Simulation summary

Calculations on polar orthorhombic (Pca21) HfO<sub>2</sub> with Mg on 3.12% of the cation sites and compensating vacancies on 1.56% of the O sites ((111) growth plane, -1% biaxial strain, disorder represented by a single quasi-random Hf<sub>31</sub>MgO<sub>63</sub> supercell) with r2SCAN+rVV10 yield a volumetric mass density of 10.400 g/cm3 and an effective polar vibrational mode frequency of 316 cm^-1.

Calculations on the band of the in-plane vibration of H bonded to three Mo (mixed with the up-and-down vibration of H bonded to three Mo; 2 modes per cell) at the reacting site after the step NH3 → NH2* + H* (NH3 dissociates at a bond to H) on bare Mo(110) (1.1 nm² cell) with rev-vdW-DF2 (remark: such values missed their lab check in r2SCAN+rVV10; the product may have lower forms) yield a harmonic band position averaged over modes with intensities as weights of 785 cm^-1.

Calculations on a Hf atom (in Cl3Hf; bonded to 3 Cl, and to 3 O of the surface) of the adsorbed product of the step O-H* + HfCl4 → O-HfCl3* + HCl on α-quartz SiO2(10-10) with 7.6 vicinal silanols per nm² (surface coverage 0.76 nm⁻²) with r2SCAN ΔSCF on r2SCAN+rVV10 geometries (remark: its lab check passed, but had no case like this; its calibration, in a metal, may not carry over; the product may have lower forms; less sure for a transition metal in a compound) yield a Hf 4f7/2 core-electron binding energy (CEBE) from the adsorbate-free substrate's vacuum level on a scale anchored to one measured line of 23.23 eV.

With DFT-r2SCAN, we obtain for a Zn atom (bonded to 4 O; to 5 O without the defect; 3.60 Å from the defect) at an O vacancy (charge +2; the missing O was bonded to 1 Ga and 2 Zn; nearest metals Zn at 2.2 Å, Zn at 2.4 Å, Ga at 2.5 Å, Ga at 2.7 Å and Ga at 2.7 Å) in a-InGaZnO<sub>4</sub> model prepared by cooling at 270 K/ps (remark: such values missed their lab check; a learned potential made the glass; includes a lasting rearrangement of the glass) a ⁶⁷Zn quadrupole coupling C_Q (eQV_zz/h) of -15.4 MHz and a quadrupole asymmetry parameter η of 0.28.

With B2GP-PLYP-D3(BJ)//ωB97X-D3(BJ), we obtain for the gas-phase dissociation BMe2(OSiH3) → BMe(OSiH3) + CH3 (remark: not checked against measurements) a BDE at 0 K of 4.25 eV.

With r2SCAN+rVV10 + spin-orbit coupling, we obtain for W-site Cr in free-standing 2H-WS<sub>2</sub> single layer (remark: such values missed their lab check) a (0/−) thermodynamic transition level above the valence band edge of 1.54 eV, a (0/−) thermodynamic transition level below the conduction band edge of 0.17 eV and a (0/-1) charge transition level relative to the vacuum level of -4.18 eV.

Calculations on Hf<sub>0.75</sub>Zr<sub>0.25</sub>O<sub>2</sub> (T phase, P42/nmc symmetry) (zero stress, one Hf<sub>24</sub>Zr<sub>8</sub>O<sub>64</sub> special quasirandom structure (SQS)) with DFT-PBEsol (remark: not checked against measurements) yield a mean optical dielectric constant of 5.28.

Calculations on reacted WOCl4 (split into Cl3OW (on Ir) and Cl (on Ir)) on clean Ir(111) (surface coverage 0.98 nm⁻²) with r2SCAN on r2SCAN+rVV10 geometries (remark: other products may be lower) yield a Φ_(surface+adsorbate) of 5.33 eV.

Calculations on CH<sub>2</sub>NC/ScSi(010) (Sc/Si-terminated, axis convention c < a < b) with rev-vdW-DF2 yield a sum of net atomic Bader charges over the adsorbate of -2.16 e, an adsorbate-induced work function change, one adsorbate per 1.16 nm² of 0.34 eV and a highest-frequency harmonic mode of the adsorbate of 3095 cm^-1.

Calculations on a tantalum atom occupying a hafnium lattice site in polar orthorhombic HfO<sub>2</sub> (space group #29) (M<sub>tot</sub> = 1 μ_B at q = 0, M<sub>tot</sub> = 2 μ_B at q = -1) with DFT-r2SCAN (remark: such values missed their lab check) yield an emission linewidth at 0 K for hole capture by the -1 charge state of 0.51 eV.

Calculations on the reactant complex of the gas-phase reaction Zr(N(CH3)2)4 + SiH3OH → Zr(N(CH3)2)3(OSiH3) + HN(CH3)2 (singlet; second reactant: a molecular model of a lone silanol, in its smallest model; surface modeled: silica) with r2SCAN-D4//ωB97X-D3(BJ) (remark: not checked against measurements) yield an enthalpy minus the summed enthalpies of the isolated reactants, all at 298 K of -63.6 kJ mol⁻¹.

Calculations on a substrate-free layer, 1.86 nm thick, parallel to the (111) plane of Cu (space group #225) (9 atomic planes, ordered array of 9 F adatoms per nm² on the upper surface) with PBEsol on rescaled r2SCAN geometries yield an electronic density of states D(E<sub>F</sub>) per atom of the conducting material of 0.308 states/(eV atom).

Calculations on a Ga atom (bonded to 5 O; 3.81 Å from the defect) at an O vacancy (charge 0; the missing O was bonded to 2 In and 1 Ga; nearest metals In at 2.2 Å, In at 2.3 Å, Ga at 2.9 Å, In at 3.0 Å and Zn at 3.4 Å) in amorphous In-Ga-Zn oxide (In:Ga:Zn = 2:3:1) with DFT-r2SCAN (remark: such values missed their lab check; a learned potential made the glass; it may ionize in a larger cell) yield a ⁷¹Ga quadrupolar coupling constant C_Q of 13.5 MHz and a quadrupole asymmetry parameter η of 0.41.

With B3LYP-D4/C-PCM, we obtain for the second transition state in the aqueous cleavage of the Si-P bond of SiH2(OH)-PH2 (a cluster model of phosphorus-doped silicon) by OH⁻ (3 further explicit waters, etchant at 1 mol/L, associative path; at this point: Si-P breaks) a Si–P_LG distance (LG: leaving group) of 2.964 Å and an imag. freq. (abs. value) of 96 cm^-1.

With DD-RSH-CAM, we obtain for a substitutional rhenium impurity in diamond-cubic Ge (remark: an unsure finite-size correction; spin-orbit coupling matters here, and is left out; less sure for a partly filled d or f shell; this method missed its lab check) a (0/−) thermodynamic transition level above the valence band edge of 0.06 eV and a (0/−) thermodynamic transition level below the conduction band edge of 0.65 eV.

With r2SCAN-D4//ωB97X-D3(BJ), we obtain for the gas-phase reaction Si(CH3)2(N(CH3)2)2 + SiH(OSiH3)3 → Si(CH3)2(N(CH3)2)(Si(OSiH3)3) + HN(CH3)2 (second reactant: a molecular model of a hydride; surface modeled: silica) (remark: not checked against measurements) a ΔH of reaction at 298 K of 74.3 kJ mol⁻¹.

With DFT-PBEsol, we obtain for the 8-formula-unit SrTiO<sub>3</sub> perovskite supercell with 2 Ca substituted for Sr (one quasi-random cell, stress-free, space group Pmm2, pseudocubic axes a ≤ b ≤ c, single domain at 0 K and fixed strain) (remark: the same calculation in r2SCAN+rVV10 missed its lab check; the perovskite cell's tilts and polarity may come from its cation order; a very soft mode makes the permittivity uncertain along one axis; the cell is polar, so this may be a frozen ferroelectric's response; omits the quantum motion that keeps real SrTiO3 non-polar) an isotropic average of the static dielectric tensor of 426, an a-axis static dielectric constant of 660, a b-axis static dielectric constant of 540 and a static dielectric constant along c of 81.3.

Calculations on Al(CH3CH(CH2)CH3)2* + RuCl2(CO)3* → Al(CH3CH(CH2)CH3)2Cl* + RuCl(CO)3* on the Al-terminated RuAl(100) surface with harmonic transition-state theory on rev-vdW-DF2 (remark: this method missed its lab check on barriers) yield a log10(k<sub>f</sub>/s⁻¹) at 200 °C, per site at unit coverages of 6.8, a log10(k<sub>f</sub>/s⁻¹) at 300 °C, per site at unit coverages of 7.9, a log10(k<sub>f</sub>/s⁻¹) at 400 °C, per site at unit coverages of 8.6 and a log10 of the backward rate constant in site⁻¹ s⁻¹ at 300 °C and unit coverages of -1.9.

Calculations on the splitting of surface-bound SiClF<sub>3</sub> into surface-bound SiF<sub>3</sub> and one chlorine adatom on the molybdenum/silicon-terminated (110) face of tetragonal MoSi<sub>2</sub> with rev-vdW-DF2 (remark: not checked against measurements) yield a surface reaction energy ΔE, each adsorbate in its own cell of -1.23 eV.

Calculations on Pd2In3 (space group P-3m1) (r2SCAN structure) with DFT-r2SCAN yield an average Fermi velocity of 10.2 ×10⁵ m/s.

With LDA on r2SCAN+rVV10 geometries, we obtain for a free-standing (100) film of 6 cation layers cut from β (C2/m) Ga2O3 (indexed on a 12.2 × 3.0 × 5.8 Å cell, in-plane lattice relaxed, with areas as cut, bare) (remark: not checked against measurements) a surface energy σ (mean of both faces) of 0.71 J m-2, an energy relative to the bulk β (C2/m) phase of 130.0 meV per cation and an abs. face-to-face vacuum-level offset of 0.00 eV.

Calculations on [Zn(C<sub>6</sub>H<sub>5</sub>O<sub>3</sub>)(H<sub>2</sub>O)<sub>4</sub>]+ (solvent: water) (octahedral, singlet, ligand bound by 1 carbonyl O and 1 phenolic O; ligand, in any protonation state: maltolate) with ωB97M-V/SMD//B3LYP-D4 with no outer waters yield an E(HOMO) of -8.165 eV, a lowest virtual orbital energy ε<sub>L</sub> (possibly a diffuse state) of 0.401 eV, a continuum-model energy of solvation of -311.5 kJ mol⁻¹ and an electric dipole moment with respect to the center of mass of 9.86 D.

With HSE06 on r2SCAN geometries, we obtain for an O atom (bonded to 1 In and 3 Zn; 3.02 Å from the defect) at an O vacancy holding one H (charge -1; as H on metal; the missing O was bonded to 4 In; nearest metals In at 1.7 Å, In at 2.2 Å, In at 2.3 Å, In at 2.6 Å and In at 3.7 Å) in a-In–Ga–Zn–O with cation ratio In:Ga:Zn = 5:1:6 (remark: such values missed their lab check; a learned potential made the glass; it may ionize in a larger cell; metals trap two of the electrons, and in HSE06 such forms are almost never as stable as charge +1; the sign means little, as η is near 1) a nuclear quadrupole coupling constant C_Q of ¹⁷O of 1.44 MHz.

With DFT-PBEsol, we obtain for diffusion of the Ru vacancy along the coincidence interface of RuAl(110) with Ta-terminated WC-type TaN(0001) (domain-matched at 6:10 surface unit cells, 24.7° twist, TaN carrying strains of 1.6% and -0.5%) (remark: the same calculation in r2SCAN missed its lab check; an idealized interface) an E<sub>seg</sub> relative to the same defect in bulk RuAl (negative = bound) of -0.32 eV.

Calculations on the reaction SiH2* → SiH* + H* (decomposition of an adsorbed fragment; the group's H moves to a surface Si atom that is bonded to its site) bridging neighbouring atoms of two dimers in one row (Si and Si) on otherwise clean Si(001)-(2×1) with one P substituent in the nearest equivalent top site unbonded to the site (slab model with a 2.36 nm² lateral cell) with transition-state theory on r2SCAN+rVV10 (remark: this method missed its lab check on barriers) yield a log10 of the rate coefficient for crossing the barrier, in s⁻¹, at 400 °C of 6.0, a log10 of the rate coefficient for crossing the barrier, in s⁻¹, at 600 °C of 7.7, a log10 of the rate coefficient for crossing the barrier, in s⁻¹, at 800 °C of 8.8 and a log10 of the rate coefficient for crossing the barrier, in s⁻¹, at 1000 °C of 9.5.

With HSE06 on r2SCAN geometries, we obtain for an O atom (bonded to 2 In and 1 Zn; to 2 In, 1 Ga and 1 Zn without the defect; 3.92 Å from the defect) at interstitial H (charge -1; as a hydroxyl; nearest metals Ga at 2.3 Å, Zn at 2.4 Å, Zn at 2.5 Å, Zn at 2.5 Å and In at 3.1 Å) in a-In–Ga–Zn–O with cation ratio In:Ga:Zn = 1:1:2 (remark: such values missed their lab check; a learned potential made the glass; it may ionize in a larger cell; metals trap two of the electrons, and in HSE06 such forms are almost never as stable as charge +1) a nuclear quadrupole coupling constant C_Q of ¹⁷O of 4.69 MHz.

Calculations on an In atom (neighbours O at 2.06, 2.08, 2.14, 2.19 and 2.20 Å; nearest metal In at 3.19 Å; 2.48 Å from the defect) at interstitial H (charge 0; as H on metal; nearest metals Zn at 1.7 Å, In at 2.1 Å, In at 2.5 Å, Zn at 2.9 Å and Zn at 3.0 Å) in amorphous In-Zn mixed oxide with a molar In-to-Zn ratio of 1:2 with DFT-r2SCAN (remark: a learned potential made the glass; the structure isn't a minimum in HSE06; this method's Ga and In couplings were 30 to 70% too small in two measured radicals; the isotropic part lacks core polarization; this form is never the stable one in HSE06) yield an isotropic hyperfine interaction with the indium-115 nucleus of -63.9 MHz, a principal value of A(¹¹⁵In) with the smallest magnitude of -61.7 MHz, a principal ¹¹⁵In hyperfine coupling constant of intermediate magnitude of -64.1 MHz and a principal value of A(¹¹⁵In) with the largest magnitude of -66.0 MHz.

Calculations on La on Zr's site in HfZrO4 (space group Pc) (polar orthorhombic phase, Hf and Zr in alternate (001) planes, charge +1, spin 1, about C1 symmetry) with r2SCAN on HSE06 geometries (remark: a lower, rearranged state exists; the defect's images may have set the spin's place) yield an integrated spin density summed over all Hf sites of -0.02 electrons, an integrated spin density summed over all La sites of 0.04 electrons, an integrated spin density summed over all O sites of 2.02 electrons and an integrated spin density summed over all Zr sites of -0.05 electrons.

Calculations on a Ga atom (bonded to 4 O at 1.87 to 1.90 Å) in a-In–Ga–Zn–O with cation ratio In:Ga:Zn = 2:2:1 (quenched structure 2, no defects) with r2SCAN with semicore states (remark: such values missed their lab check; a learned potential made the glass) yield a ⁷¹Ga quadrupolar coupling constant C_Q of -18.6 MHz.

Calculations on the conversion of Al(CH<sub>3</sub>CH(CH<sub>2</sub>)CH<sub>3</sub>)2 and TaCl<sub>5</sub> into Al(CH<sub>3</sub>CH(CH<sub>2</sub>)CH<sub>3</sub>)2Cl and TaCl<sub>4</sub> (all adsorbed) on the aluminum-terminated (110) face of Al<sub>3</sub>Ta with RPBE//rev-vdW-DF2 (remark: a lower minimum lies just before the saddle) yield an E<sub>act</sub> vs. separately adsorbed reactants of 0.39 eV.

With a collision-limit estimate on r2SCAN-D4//PBE0-D3(BJ), we obtain for the gas-phase reaction Si(NMe2)3(Me-amd) → Si(NMe2)2(Me-amd) + NMe2 (Me-amd: N,N'-dimethylacetamidinato) (remark: not checked against measurements) a log10 of the upper limit to the high-pressure-limit rate constant (s⁻¹) at 200 °C of -15.3, a log10 of the upper limit to the high-pressure-limit rate constant (s⁻¹) at 300 °C of -9.1 and a log10 of the upper limit to the high-pressure-limit rate constant (s⁻¹) at 400 °C of -4.7.

Calculations on the dissociation of adsorbed CH<sub>3</sub>NH<sub>2</sub> into adsorbed CH<sub>3</sub>NH and H on the Al/Ni-terminated NiAl(110) surface with rev-vdW-DF2 (remark: this method missed its lab check) yield a forward activation barrier from the adsorbed reactant of 1.11 eV and an apparent activation energy relative to the gas-phase reactant of 0.03 eV.